Task: estimate the HSE result for the (11-20) surface of BaMgBiH (P3m1) (9.6 Å film).
Answer: surface energy γ 0.55 J m⁻²

Q: What does MS2 give for a (11$\bar{2}$0)-oriented CsYbS$_2$ surface (No. 166) (5.9 Å thick film) (remark: doubtful: it includes the strain energy of another functional's geometry)?
A: The surface energy γ is 0.63 J m⁻².

Q: What does SevenNet-0 (machine-learned potential) give for CoAuAgSn$_2$ (No. 156) (remark: doubtful: it relaxed to a cell whose proportions differ from the given one's by over 8%)?
A: The volume is 20.0 A^3/atom.

Task: estimate the LDA result for magnesium-site calcium (CaMg) (site 1 of 2) in Mg$_2$MoInO$_6$ (No. 146) (1 of 8 replaced) (remark: doubtful: the moment doesn't fit the electron count, so bands are partly filled on this k-mesh).
Answer: total spin moment m$_s$ of the cell 3.785 Bohr magnetons and largest local spin magnetic moment μ$_{spin}$ 0.692 Bohr magnetons

Q: What does rVV10 give for a nanosheet of SnB$_2$O$_3$F$_2$ (No. 157) (3-layer) (remark: doubtful)?
A: The workfunction is 10.18 eV.

Task: estimate the PBEsol+SOC result for a neutral B vacancy (site 1 of 2) in TmAl3B4O12 (R32) (40-atom cell) (remark: doubtful).
Answer: total spin moment m$_s$ of the cell 6.585 Bohr magnetons, largest local spin magnetic moment μ$_{spin}$ 1.626 Bohr magnetons and largest orbital moment magnitude on any atom 2.676 Bohr magnetons

Task: estimate the rVV10 result for a nanosheet of Ga$_2$Se$_3$ (No. 12) (2-layer).
Answer: reciprocal of the direction-averaged inverse hole effective mass 0.373 mₑ

Task: estimate the r²SCAN result for a (100)-oriented MgRu$_2$Sn$_2$ surface (No. 127) (7.4 Å thick film).
Answer: workfunction 4.45 eV